With r²SCAN, we obtain for CuHgBeAlTe4 (space group No. 82) a density ρ of 6.03 g/cm³, an E_compound − E_competing phases of 29 meV atom⁻¹ and an E_coh per atom of 2.95 eV/atom.
With r²SCAN, we obtain for Li3Ti3Ta5Co8Si8 (space group No. 160) a density ρ of 8.19 g/cm³, an E_compound − E_competing phases of 44 meV atom⁻¹ and an E_coh per atom of 5.55 eV/atom.
Calculations on Hf2NbWC4 (space group No. 59) with r²SCAN yield a density ρ of 12.32 g/cm³, an E_compound − E_competing phases of 46 meV atom⁻¹, an E_coh per atom of 7.91 eV/atom and an electronic density of states at the Fermi level N(EF) of 0.37 per eV per atom.
With GGA-PBEsol, we obtain for Lu4Sc11O21 (space group No. 2) a density ρ of 6.33 g/cm³, an E_compound − E_competing phases of 23 meV atom⁻¹ and an electronic density of states at the Fermi level N(EF) of 0.10 per eV per atom.
Calculations on PdV2O6 (space group No. 15) with r2SCAN+U+rVV10 yield a density ρ of 4.13 g/cm³ and an E_compound − E_competing phases of 40 meV atom⁻¹.
Calculations on rock-salt InSe (space group No. 225) with r2SCAN+rVV10 yield a density ρ of 6.50 g/cm³, an E_compound − E_competing phases of 98 meV atom⁻¹, an E_coh per atom of 3.23 eV/atom and an electronic density of states at the Fermi level N(EF) of 0.50 per eV per atom. In the lab, InSe (phase not stated) shows a density of 5.55 g/cm³.
With r²SCAN, we obtain for ScPt5Si (space group No. 123) a density ρ of 15.90 g/cm³, an E_compound − E_competing phases of -26 meV atom⁻¹, an E_coh per atom of 6.30 eV/atom and an electronic density of states at the Fermi level N(EF) of 0.31 per eV per atom.
Calculations on Ta3Ru2P2 (space group No. 139) (NSP calculation) with r²SCAN yield a density ρ of 12.59 g/cm³, an E_coh per atom of 6.66 eV/atom and an electronic density of states at the Fermi level N(EF) of 0.739 per eV per atom.
Calculations on La5Ni2PtGa2Si3BrF (space group P-3m1) with r2SCAN+rVV10 yield a density ρ of 6.56 g/cm³, an E_compound − E_competing phases of 47 meV atom⁻¹, an E_coh per atom of 5.30 eV/atom and an electronic density of states at the Fermi level N(EF) of 0.59 per eV per atom.
Calculations on OsIrSiP7 (space group No. 1) with r²SCAN yield a density ρ of 6.56 g/cm³, an E_compound − E_competing phases of 34 meV atom⁻¹ and an E_coh per atom of 4.89 eV/atom.
With r²SCAN, we obtain for LuCo4B4 (space group P42/n) a density ρ of 8.53 g/cm³, an E_compound − E_competing phases of -9 meV atom⁻¹ and an electronic density of states at the Fermi level N(EF) of 0.25 per eV per atom.
With r²SCAN, we obtain for BaBeGeO4 (space group P31c) a density ρ of 4.85 g/cm³, an E_compound − E_competing phases of 0 meV atom⁻¹ and an E_coh per atom of 5.62 eV/atom.
With r²SCAN, we obtain for K2Cu2TiS4 (space group No. 132) a density ρ of 3.22 g/cm³, an E_compound − E_competing phases of -66 meV atom⁻¹ and an E_coh per atom of 4.12 eV/atom.
Calculations on Zr32O9N27 (space group No. 166) with r²SCAN yield a density ρ of 6.88 g/cm³, an E_compound − E_competing phases of 73 meV atom⁻¹ and an electronic density of states at the Fermi level N(EF) of 0.16 per eV per atom.
With r2SCAN+rVV10, we obtain for Nb2Pt3S8 (space group No. 55) a density ρ of 6.61 g/cm³, an E_compound − E_competing phases of -24 meV atom⁻¹ and an E_coh per atom of 5.18 eV/atom.
With r²SCAN, we obtain for Ca2SiO4 (space group R-3) a density ρ of 2.87 g/cm³, an E_compound − E_competing phases of 82 meV atom⁻¹ and an E_coh per atom of 6.13 eV/atom. In the lab, Ca2SiO4 (orthorhombic) shows a density of 2.97 g/cm³ (second of two orthorhombic forms listed).
With r²SCAN, we obtain for Sc3Rh2Au2 (space group I4/mmm) a density ρ of 10.02 g/cm³, an E_compound − E_competing phases of 64 meV atom⁻¹, an E_coh per atom of 5.18 eV/atom and an electronic density of states at the Fermi level N(EF) of 0.45 per eV per atom.
With r²SCAN, we obtain for TiNbS (space group No. 129) a density ρ of 5.57 g/cm³, an E_compound − E_competing phases of 74 meV atom⁻¹, an E_coh per atom of 5.72 eV/atom and an electronic density of states at the Fermi level N(EF) of 0.55 per eV per atom.
Calculations on YAl3C3 (space group No. 194) with r2SCAN+rVV10 yield a density ρ of 3.92 g/cm³, an E_compound − E_competing phases of -81 meV atom⁻¹ and an E_coh per atom of 5.98 eV/atom.
Calculations on Pd3BiSbTe2 (space group No. 156) with r2SCAN+rVV10 yield a density ρ of 9.39 g/cm³, an E_coh per atom of 3.72 eV/atom and an electronic density of states at the Fermi level N(EF) of 0.416 per eV per atom.
Calculations on Ti2BN (space group P-3m1) with r²SCAN yield a density ρ of 4.88 g/cm³, an E_compound − E_competing phases of 80 meV atom⁻¹, an E_coh per atom of 6.47 eV/atom and an electronic density of states at the Fermi level N(EF) of 0.45 per eV per atom.
Calculations on Ag2Au8Al (space group No. 12) with r²SCAN yield a density ρ of 15.95 g/cm³, an E_compound − E_competing phases of 22 meV atom⁻¹, an E_coh per atom of 3.45 eV/atom and an electronic density of states at the Fermi level N(EF) of 0.27 per eV per atom.
Calculations on CsNiV3O9 (space group No. 188) with GGA-PBEsol yield a density ρ of 3.63 g/cm³.
With r²SCAN, we obtain for ScV7O19 (space group No. 186) a density ρ of 2.32 g/cm³, an E_compound − E_competing phases of 32 meV atom⁻¹ and an E_coh per atom of 5.95 eV/atom.
Calculations on MgTi2B6 (space group P6/mmm) with r²SCAN yield a density ρ of 3.84 g/cm³, an E_coh per atom of 6.15 eV/atom and an electronic density of states at the Fermi level N(EF) of 0.089 per eV per atom.
With r2SCAN+rVV10, we obtain for BaScON (space group No. 129) a density ρ of 5.32 g/cm³, an E_compound − E_competing phases of 82 meV atom⁻¹ and an E_coh per atom of 5.98 eV/atom.
Calculations on CaCuF4 (space group No. 140) with r²SCAN yield a density ρ of 3.99 g/cm³, an E_compound − E_competing phases of -14 meV atom⁻¹ and an E_coh per atom of 4.64 eV/atom.
Calculations on V5S8 (space group P2/m) (no spin) with r²SCAN yield a density ρ of 4.03 g/cm³, an E_coh per atom of 4.65 eV/atom and an electronic density of states at the Fermi level N(EF) of 0.522 per eV per atom. Experiment gives V5S8 (C2/m) a density of 3.9 g/cm³ (single crystal, F2/m setting, measured density).
With r²SCAN, we obtain for PbSiC2 (space group Pna21) a density ρ of 7.83 g/cm³, an E_compound − E_competing phases of 747 meV atom⁻¹ and an E_coh per atom of 5.08 eV/atom.
With r²SCAN, we obtain for LaNi2Ir3 (space group No. 8) a density ρ of 13.84 g/cm³, an E_compound − E_competing phases of 339 meV atom⁻¹, an E_coh per atom of 5.88 eV/atom and an electronic density of states at the Fermi level N(EF) of 0.98 per eV per atom.
With r²SCAN, we obtain for Sc3InS6 (space group No. 146) a density ρ of 3.42 g/cm³, an E_compound − E_competing phases of 45 meV atom⁻¹ and an E_coh per atom of 5.02 eV/atom.
With revTPSS, we obtain for ScAu2Al (space group No. 194) a density ρ of 10.71 g/cm³ and an electronic density of states at the Fermi level N(EF) of 0.52 per eV per atom.